DFT results

SrMgO2 in P3121; r2SCAN meta-GGA; heat of formation -2.8 eV per atom
SrHg2Al2 in I4/mmm; MACE-MPA-0 (machine-learned potential); heat of formation -0.3 eV per atom
α-NaFeO2-type SrHfN$_{2}$ in No. 166; r2SCAN meta-GGA; heat of formation -1.6 eV per atom
tetragonal MgPtGa$_{3}$ in No. 107; HSE06 hybrid DFT; heat of formation -0.5 eV per atom
TiMnSb in P4/nmm; DFT (PBEsol); heat of formation -0.4 eV per atom
rhombohedral NiGaSb in No. 166; DFT (PBEsol); heat of formation -0.2 eV per atom
tetragonal Li$_{2}$TlPO$_{4}$ in No. 121; SevenNet-l3i5+D3(BJ) (machine-learned potential); heat of formation -2.1 eV per atom
tetragonal SnGeSi$_{4}$ in No. 119; DFT-LDA; heat of formation 0.1 eV per atom
rutile (TiO$_{2}$); BEEF-vdW; heat of formation -3.1 eV per atom [measured: formation enthalpy = -944 kJ/mol (rutile, 298 K)]
trigonal Nb$_{3}$SnS$_{8}$ in No. 164; HSE06+D3(BJ); heat of formation -1.0 eV per atom
LaPt2AgSi2 in P-3m1; DFT (PBEsol); heat of formation -0.8 eV per atom
La2Ru3Pt in R-3m; HSE06 hybrid DFT; heat of formation -0.5 eV per atom
Zr3VCN in Imm2; DFT-LDA (remark: doubtful: it includes the strain energy of another functional's geometry); heat of formation -0.9 eV per atom
orthorhombic TaNb$_{2}$HfN$_{4}$ in No. 25; r2SCAN+SOC; heat of formation -1.4 eV per atom
rhombohedral CsAlC$_{2}$S$_{6}$ in No. 148; DFT (PBEsol); heat of formation -0.3 eV per atom
monoclinic Li$_{4}$Ba$_{2}$Ca$_{2}$SbAs$_{3}$ in No. 8; r2SCAN meta-GGA; heat of formation -1.2 eV per atom